## diffusion of the pair of substitutional Ge and a vacancy on Al sites along the coincidence interface of Al3Sc(111) with O-terminated α-quartz SiO2(0001), matched at 3:4 surface cells, rotated by 30°, SiO2 strained by 1.7% and 1.7%
DFT-PBEsol results
remark: the same calculation in r2SCAN missed its lab check; an idealized interface; a lower structure may exist
defect segregation energy, E_seg, from the Al3Sc bulk to the boundary (negative for attraction): -1.92 eV

## diffusion of the pair of substitutional S and a vacancy on Al sites along the Σ11 (113)[1-10] symmetric tilt grain boundary in L12 Al3Sc
DFT-PBEsol results
remark: not checked against measurements
defect segregation energy, E_seg, from the Al3Sc bulk to the boundary (negative for attraction): -0.85 eV

## diffusion of the interstitial O along the coincidence interface of Al3Sc(111) with N-terminated TiN(111), matched at 1:4 surface cells, rotated by 0°, TiN strained by -3.4% and -3.4%
DFT-PBEsol results
remark: the same calculation in r2SCAN missed its lab check; an idealized interface
defect segregation energy, E_seg, from the Al3Sc bulk to the boundary (negative for attraction): -0.93 eV